At the PBE0-D3(BJ)/SMD//B3LYP-D4 with no outer waters and a literature proton hydration energy level, the aqueous equilibrium [PbCl2(H2O)] ⇌ [PbCl2(OH)]⁻ + H⁺ (remark: the same calculation in ωB97M-V/SMD missed its lab check; the method's mean absolute error on like measurements is 4.1 log units) shows a pKa at 25 °C of 10.9.
At the ωB97M-V/SMD//B3LYP-D4 with 12 explicit outer waters level, the aqueous deprotonation with ligand loss [VO2(C2H4O2)(H2O)3]⁺ → [VO(C2H3O2)(OH)2(H2O)] + H2O + H⁺ (ligand, in any protonation state: acetate) (remark: this method missed its lab check; the method's mean absolute error on like measurements is 1.6 log units) shows a pKa at 25 °C of 2.5 and a standard Gibbs energy of reaction at 25 °C of 14.2 kJ/mol.
At the ωB97M-V/SMD//B3LYP-D4 with 12 explicit outer waters level, the formation of neutral [Ru(C2O4)(OH)(H2O)3] and H⁺ from the [Ru(C2O4)(H2O)4]⁺ cation in water (ligand, in any protonation state: oxalate) (remark: this method missed its lab check; the method's mean absolute error on like measurements is 1.6 log units) shows a pKa at 25 °C of 4.2 and a standard Gibbs energy of reaction at 25 °C of 23.8 kJ/mol.
At the PBE0-D3(BJ)/SMD//B3LYP-D4 with no outer waters and a literature proton hydration energy level, the formation of neutral [TaO(OH)3(H2O)2] and H⁺ from the [Ta(OH)4(H2O)2]⁺ cation in water (remark: the same calculation in ωB97M-V/SMD missed its lab check; the method's mean absolute error on like measurements is 4.1 log units) shows a pKa at 25 °C of 4.0.
At the ωB97M-V/C-PCM//B3LYP-D4 with no outer waters and a literature proton hydration energy level, [Ta(O2)(OH)4(H2O)]⁻ = [Ta(O2)(OH)5]²⁻ + H⁺ (aqueous) (ligand, in any protonation state: peroxide) (remark: the same calculation in ωB97M-V/SMD missed its lab check) shows a pKa at 25 °C of 10.4.
At the PBE0-D3(BJ)/SMD//B3LYP-D4 with 12 explicit outer waters level, the aqueous equilibrium [PbF(H2O)3]⁺ ⇌ [PbF(OH)(H2O)2] + H⁺ (remark: the same calculation in ωB97M-V/SMD missed its lab check; the method's mean absolute error on like measurements is 2.2 log units) shows a pKa at 25 °C of 4.6.
At the r2SCAN-D4/SMD//B3LYP-D4 with 12 explicit outer waters level, the aqueous equilibrium [Ce(OH)(H2O)7]³⁺ ⇌ [CeO(H2O)6]²⁺ + H2O + H⁺ (remark: the same calculation in ωB97M-V/SMD missed its lab check; the method's mean absolute error on like measurements is 2.6 log units) shows a pKa at 25 °C of 1.8.
At the ωB97M-V/C-PCM//B3LYP-D4 with no outer waters and a literature proton hydration energy level, [NbO(O2)(OH)2(H2O)2]⁻ = [NbO(O2)(OH)3(H2O)]²⁻ + H⁺ (aqueous) (ligand, in any protonation state: peroxide) (remark: the same calculation in ωB97M-V/SMD missed its lab check) shows a pKa at 25 °C of 15.0.
According to r2SCAN-D4/SMD//B3LYP-D4 with no outer waters and a literature proton hydration energy, the aqueous equilibrium [In(H2PO4)(H2O)5]²⁺ ⇌ [In(HPO4)(H2O)5]⁺ + H⁺ (ligand, in any protonation state: phosphate) (remark: the same calculation in ωB97M-V/SMD missed its lab check; the method's mean absolute error on like measurements is 4.0 log units) has a pKa at 25 °C of -0.2.
According to LC-ωPBE-D3(BJ)/SMD//B3LYP-D4 with no outer waters and a literature proton hydration energy, the aqueous-phase reaction CH4O3S = CH3O3S⁻ + H⁺ (ligand, in any protonation state: methanesulfonate) (remark: the same calculation in ωB97M-V/SMD missed its lab check; the method's mean absolute error on like measurements is 3.8 log units) has a pKa at 25 °C of -4.2.
At the ωB97M-V/SMD//B3LYP-D4 with 12 explicit outer waters level, H⁺ release from [Pb(C2H3N3)(H2O)5]²⁺ yielding [Pb(C2H2N3)(H2O)4]⁺ + H2O in water (ligand, in any protonation state: 1,2,4-triazole) (remark: this method missed its lab check; the method's mean absolute error on like measurements is 1.6 log units) shows a pKa at 25 °C of 9.1 and a standard Gibbs energy of reaction at 25 °C of 51.8 kJ/mol.
At the ωB97M-V/SMD//B3LYP-D4 with 12 explicit outer waters level, the aqueous equilibrium C2H6O7P2²⁻ ⇌ C2H5O7P2³⁻ + H⁺ (ligand, in any protonation state: 1-hydroxyethane-1,1-diphosphonate) (remark: the method's mean absolute error on like measurements is 1.1 log units) shows a pKa at 25 °C of 6.8 and a standard Gibbs energy of reaction at 25 °C of 38.8 kJ/mol.